Computed values

When Ni9Pd2B10(001) surface in C2/m, #12 is calculated with RPBE (remark: on (001), next to Pd), the RPBE energy barrier for dissociative chemisorption of CH4(g) is 1.55 eV, the ETS for CH4 dissociation in RPBE is 1.55 eV and the RPBE energy of CH4 fragments coadsorbed on neighboring sites is 1.17 eV.
We ran DFT-r2SCAN on FeCo7(111) surface in Fm-3m, #225 (slab: large) and found that its energy of oxygen adsorption with the regularized-restored SCAN (r²SCAN) functional is -0.57 eV.
When SrCeGd11Cu3O24 in P-1, #2 is calculated with DFT-HSE06, the atomic volume is 13.9 Å3/atom.
When Pt2AlGe(110) surface in Pmc21, #26 (slab: large) is calculated with RPBE, the RPBE-calculated oxygen adsorption energy ΔE_O* is 0.44 eV, the CO adsorption energy (RPBE) is -0.61 eV and the DFT-RPBE adsorption energy of atomic oxygen minus that of CO is 1.05 eV.